* otherwise H-passivated Si(001)-2×1 surface, reaction Si2H6(g) → SiH3* + SiH3* (dissociative adsorption; SiH3 goes to the Si atom and SiH3 to the Sn atom) at the two atoms of one dimer (bare Si and bare Sn), surface supercell of 2.36 nm²: HSE06-D3(BJ)//r²SCAN+rVV10 with a CCSD(T) cluster correction (remark: r2SCAN+rVV10 missed its lab check on barriers; one fragment hasn't reached its own site; other bonds change too) activation energy for the back reaction 0.51 eV
* Ge(111) with a monolayer of H (one on each outermost Ge atom), etch step (*Ge)GeF3 + HF(g) → *GeH + GeF4(g) (HF breaking the last Ge-Ge back bond; once the site has reacted with 2 HF), in-plane cell area of 1.25 nm²: HSE06-D3(BJ)//r²SCAN+rVV10 with a ωB97M-V cluster correction (remark: r2SCAN+rVV10 missed its lab check on barriers; a barrierless path may exist; may include the relief of strain in an etched pit; other bonds change too) reverse barrier from an intermediate 0.93 eV
* SiO2(101) (α-cristobalite) with a surface hydroxyl density of 4.9 nm⁻² in the form of single silanols, etch step (*CH2)(*O)2SiF + H(g) → (*O)2SiF• + *CH3 (H• breaking the Si-C back bond, from the C side; CH2 in place of one of the site's O neighbours), cell area 1.63 nm²: ωB97M-V//r²SCAN+rVV10 with a CCSD(T) cluster correction (remark: this method missed its lab check on barriers; semilocal DFT tends to lower or remove radicals' barriers; the product probably lies well above its usual form) energy barrier for the back reaction 1.29 eV
* H-covered 4H-SiC(000-1) with bilayer steps, apart from the reacting sites, reaction SiCl3CH3(g) → SiCl2CH3* + Cl* (dissociative adsorption) at two neighbouring atoms of a step's edge (bare Si and bare Si), surface supercell of 2.62 nm²: rev-vdW-DF2//r²SCAN+rVV10 (remark: r2SCAN+rVV10 missed its lab check on barriers; a barrierless path may exist; a higher saddle may lie on the way; a spin crossing wasn't calculated) activation energy for the back reaction 2.63 eV
* bare tetragonal SrTiO3(001), SrO-ended, etch step PF3(g) → F (on 3 Sr and 1 Ti) + PF2 (on 1 O and 2 Sr) (PF3 breaking its P-F bond), 1.21 nm² cell: r²SCAN+rVV10 (remark: not checked against measurements; the path starts from an adduct; the saddle covers only a later part of the step; the saddle covers only part of the step; the saddle may be that of another motion) energy barrier for the back reaction 0.34 eV
* Si dangling bond (three O back bonds) near the SiO2/Si(001) interface (model 2), 2.6 Å into the amorphous SiO2 from interface 1, total charge +1, reaction: Si-H + H on an anion → bare Si + H2: HSE06 (remark: one path at one site in one model; this method missed its lab check) barrier height for the reverse reaction 0.31 eV
* bare wurtzite ZnO(10-10), ligand transfer O* + Htfac → O-H* + tfac* (tfac = trifluoroacetylacetonate), which hands tfac to a top Zn atom (originally bonded to 3 O), 1.34 nm² cell: ωB97M-V//r²SCAN+rVV10 (remark: not checked against measurements; a higher saddle may lie on the way; a lower path may exist; the saddle covers only a later part of the step; the saddle covers only part of the step; the saddle may be that of another motion) energy barrier for the back reaction 0.27 eV
* IrO2(110) at zero adsorbate coverage, etch step CF4(g) → CF3 (on 1 Ir and 1 O) + F (on 1 Ir) (CF4 breaking its C-F bond), cell area 1.20 nm²: rev-vdW-DF2//r²SCAN+rVV10 (remark: not checked against measurements; a structure isn't fully relaxed; its electronic state is in doubt) energy barrier for the back reaction 2.89 eV
* β-Si3N4(0001) with 6.0 surface NH2 and 6.0 surface NH species per square nanometre, reaction N-AlMe2* + NH3 + NH3 → N-AlMe(NH2)* + CH4 + NH3 (co-reactant's ligand exchange; following N-H* + AlMe3 → N-AlMe2* + CH4; the grafted Al is bonded to one N and two NH2 of the surface), surface supercell of 1.50 nm²: ωB97M-V//r²SCAN+rVV10 (remark: r2SCAN+rVV10 missed its lab check on barriers; other bonds change too) ΔE‡_rev (adsorbed products) 2.15 eV
* Si(111) covered by 1 ML F (one per top Si atom), etch step (*Si)2SiF2 → the surface without it + SiF2(g) (SiF2 leaving; once the site has reacted with 1 F2), cell area 1.15 nm²: HSE06-D3(BJ)//r²SCAN+rVV10 (remark: r2SCAN+rVV10 missed its lab check on barriers; a lower path may exist; an adsorbed atom starts beneath the surface; other bonds change too) barrier for the reverse step, starting from the adsorbed products 0.08 eV, overall barrier including desorption (largest rise from any state to a later one) 2.66 eV
* near-interface oxygen vacancy in a-Al2O3/a-InGa3Zn2O8, 0.3 Å into the amorphous InGa3Zn2O8 from interface 1, total charge 0, reaction: the O vacancy + H2 → 2 H on its cations: r²SCAN+rVV10 (remark: one path at one site in one model; the products have a lower arrangement; not checked against measurements) barrier height for the reverse reaction 0.74 eV, energy change of the reaction (products minus reactants) 0.66 eV
* unmodified anatase TiO2(101), etch step *TiCl + HCl(g) → *TiCl-Cl + H (on 1 O) (HCl splitting its H-Cl bond; once the site has reacted with 1 HCl), cell area 1.16 nm²: r²SCAN+rVV10 (remark: not checked against measurements; a higher saddle may lie on the way; other bonds change too; the product isn't quite the equation's; the saddle covers only a later part of the step; the saddle covers only part of the step) energy barrier for the back reaction 0.52 eV
* oxygen vacancy (V_O) in the vicinity of the β-Ga2O3(-201)/amorphous Al2O3 interface, 1.1 Å into the amorphous Al2O3 from interface 1, total charge +1, reaction: H in the O vacancy → the vacancy + H on a nearby anion: HSE06 (remark: one path at one site in one model; the products have a lower arrangement; not checked against measurements) barrier height for the reverse reaction 0.08 eV, energy change of the reaction (products minus reactants) 2.03 eV
* (111) surface of platinum carrying 3.7 F per nm² on the terrace, etch step *PtF + *F → PtF2(g) (the Pt is an adatom, and takes F from the terrace), cell area 1.07 nm²: RPBE//r²SCAN+rVV10 (remark: not checked against measurements; a higher saddle may lie on the way; its electronic state is in doubt; the product is barely a minimum) barrier for the reverse step, starting from the adsorbed products 0.13 eV
* regular network In-O bond near the interface of a-InGaZnO4 with an a-Al2O3 overlayer, 2.0 Å into the amorphous InGaZnO4 from interface 1, total charge 0, reaction: In-O + NH3 → In-NH2 + H-O: RPBE (remark: one path at one site in one model; the bonds that change differ from those named; an end point may not be fully relaxed; more than one step, with one saddle converged; the path dips below its end; not checked against measurements) barrier height for the reverse reaction 0.61 eV
* GaN(10-10), with one OH on each top Ga and one H on each top N, etch step *Ga + *NH2 + HF(g) → *Ga-F + NH3(g) (HF turning NH2 into NH3; once the site has reacted with 1 HF), 0.99 nm² cell: RPBE//r²SCAN+rVV10 (remark: not checked against measurements; a higher saddle may lie on the way; the saddle covers only a later part of the step; the saddle covers only part of the step) ΔE‡_rev (adsorbed products → TS) 0.74 eV
* non-crystalline HfO2 with 6.7 surface OH per nm², reaction O-H* + MoO2Cl2 → O-MoO2Cl* + HCl (first ligand exchange), surface supercell of 1.19 nm²: HSE06-D3(BJ)//r²SCAN+rVV10 (remark: r2SCAN+rVV10 missed its lab check on barriers; one patch of a glass that a learned potential made; other bonds change too; the saddle may be that of another motion) ΔE‡_rev (adsorbed products) 0.29 eV, overall energy barrier including desorption (largest rise from any state to a later one) 1.14 eV
* SiO2 on Si0.75Ge0.25(110) coherently strained to Si, Si dangling bond (backed by three Si, a centre of the Pb family) near the interface, 0.9 Å into the Si0.75Ge0.25 from interface 1, total charge 0, reaction: Si• + H2 → Si-H + H: HSE06 (remark: one path at one site in one model; the released atom ends up bonded, not free; the products have a lower arrangement; this method missed its lab check) barrier height for the reverse reaction 0.74 eV
* Si4O5N2 on (001)-oriented Si, Si dangling bond (backed by three Si, a model of the Pb1 centre) near the interface, 1.0 Å into the Si from interface 2, total charge 0, reaction: Si• + H2O → Si-OH + H: r²SCAN+rVV10 (remark: one path at one site in one model; the bonds that change differ from those named; the released atom ends up bonded, not free; not checked against measurements) barrier height for the reverse reaction 0.50 eV
* otherwise H-passivated Si(001)-2×1 surface, reaction GeH3* + H* → GeH2* + H2(g) (elimination from an adsorbed fragment; the group's H leaves with the other site's H) at the two atoms of one dimer (Ge-GeH3 and Ge-H), surface supercell of 2.36 nm²: r²SCAN+rVV10 (remark: not checked against measurements; may be too high, as the path was followed without spin; the path's product lies well above the lowest) ΔE‡_rev (adsorbed products) 0.03 eV, overall energy barrier including desorption (largest rise from any state to a later one) 2.22 eV
* near-interface Si dangling bond with three Si back-bonds at Al2O3/Si(001), 0.5 Å into the Si from interface 2, the lower (001) face of Si against Al2O3, total charge 0, reaction: Si• + HF → Si-F + H: RPBE (remark: one path at one site in one model; the released atom ends up bonded, not free; an end point may not be fully relaxed; more than one step, with one saddle converged; the path dips below its end; the products have a lower arrangement; not checked against measurements) barrier height for the reverse reaction 0.53 eV
* an S vacancy near the interface of amorphous HfO2 on monolayer MoS2, 1.5 Å into the monolayer MoS2 from interface 1, total charge +1, reaction: H in the S vacancy → the vacancy + H on a nearby anion: HISS (remark: one path at one site in one model; the products have a lower arrangement; not checked against measurements) barrier height for the reverse reaction 3.10 eV, energy change of the reaction (products minus reactants) -1.52 eV
* clean (10-10)-oriented GaN surface, reaction NH3(g) → NH2* + H* (dissociative adsorption; NH2 goes to the Al atom and H to the N atom) at two bonded surface atoms (bare Al and bare N), surface supercell of 1.32 nm²: r²SCAN+rVV10 (remark: this method missed its lab check on barriers; a state may be no true minimum) activation energy for the back reaction 1.12 eV
* an As dangling bond (backed by one As, one Ga and one In) near the interface of Al2O3 on As-terminated In0.5Ga0.5As(001), 1.3 Å into the In0.5Ga0.5As from interface 1, the upper As-terminated (001) face of In0.5Ga0.5As against Al2O3, total charge 0, reaction: As-H + HF → As-F + H2: r²SCAN (remark: one path at one site in one model; an end point may not be fully relaxed; more than one step, with one saddle converged; not checked against measurements) barrier height for the reverse reaction 1.08 eV